- cubic LiZn(110) covered by monoclinic TaSe₃(001): r2SCAN+rVV10 interface separation energy 1.39 J/m2, shortest nearest-neighbour distance across the interface 2.41 angstrom, work function difference (TaSe₃ minus LiZn) 1.88 eV
- cubic GeTe(110) covered by cubic RbI(110): r2SCAN+rVV10 interface separation energy 0.25 J/m2, shortest nearest-neighbour distance across the interface 3.51 angstrom, interface dipole Δ -0.70 eV
- Au(001)/AlF₃(101̄0) interface: r2SCAN+rVV10 (remark: this method failed a lab check: a work of adhesion's change between two substrates) work of interfacial separation per unit area 0.20 J/m2, adhesion work (no more than twice the surface energy of the metal) 0.20 J/m2, θ_c 149 degrees
- Ba(110)/LaScO₃(100) interface: r2SCAN+rVV10 (remark: this method failed a lab check: a work of adhesion's change between two substrates) work of interfacial separation per unit area 0.88 J/m2, adhesion work (no more than twice the surface energy of the metal) 0.80 J/m2, θ_c 0 degrees
- FeGa₂S₄ (2L): r2SCAN+rVV10 (remark: this method failed a lab check: work of separation) separation work 0.263 J/m2
- cubic Nb(110) covered by hexagonal Er(101̄1): r2SCAN+rVV10 interface separation energy 2.93 J/m2, shortest nearest-neighbour distance across the interface 2.93 angstrom, work function difference (Er minus Nb) -1.39 eV
- hexagonal Zr(0001) covered by cubic Al(111): r2SCAN+rVV10 interface separation energy 3.22 J/m2, shortest nearest-neighbour distance across the interface 2.72 angstrom, work function difference (Al minus Zr) -0.29 eV
- Cmcm ZrSi(010) on I4/mmm Ba2ZnN2(001): r2SCAN+rVV10 (remark: this method failed a lab check: work of separation) interface separation energy 0.86 J/m2